Computed values

Task: estimate the DFT (r2SCAN) result for CFe2LaSi2Y (Cm, no. 8) (+1.2% uniaxial strain parallel to [010]).
Answer: cell volume per atom 16.6 Å^3/atom

Q: What does PET-OMat-S (machine-learned potential) give for MnNi3Pt2 (Pmmm, no. 47) (at p = 4 GPa)?
A: The cell volume per atom is 12.2 Å^3/atom.